When Ag migration by the vacancy mechanism in ZrC (Fm-3m) (on C's site, paired with a vacancy of C) is calculated with PBEsol on r2SCAN geometries (remark: not checked against measurements), the binding energy of the solute–vacancy pair (positive values mean binding) is 0.14 eV.
When the transition state of the gas-phase ligand exchange TaH3Br2 + SiH4 → TaH4Br + SiH3Br (singlet path) is calculated with ωB97X-D3(BJ), the absolute value of the imaginary frequency is 241 cm-1, the length of the additional Ta-Si bond between the two reactants is 2.66 angstrom, the order of the additional tantalum-silicon bond between the two reacting species from Mayer analysis is 0.42, the length of the additional Ta-H bond between the two reactants is 2.08 angstrom, the order of the additional tantalum-hydrogen bond between the two reacting species from Mayer analysis is 0.21 and the sum of Hirshfeld atomic charges Σq over the fragment from reactant 1 is -0.14 e.
When the gas-phase abstraction by OH from Co(acetylacetonate)2, giving Co(CH3C(O)CHC(CH2)O)(acetylacetonate) + H2O (acac: acetylacetonate) is calculated with PBE0-D3(BJ)//ωB97X-D3(BJ) (remark: the same calculation in ωB97M-V missed its lab check on activation energies), the activation enthalpy at 298 K (from separated reactants, quintet path) is -18.8 kJ/mol.
We ran r2SCAN+rVV10 on the band of the Ru-C stretch of CH bonded to two C and Ru (2 modes per cell) at the reacting site before the step O-Ru(EtCp)* + N2H4 → O-Ru(NHNH2)* + EtCpH (earlier: Ru(EtCp)(dmpd) binds at O-H and loses dmpd as Hdmpd; dmpd = 2,4-dimethylpentadienyl) on α-cristobalite SiO2(101) surface with 4.9 single silanol groups per nm² (1.6 nm² per periodic cell) (remark: not checked against measurements; less sure, as it couples to atoms that were held) and found that its surface-normal component of the infrared intensity per cell is 8.2 km/mol.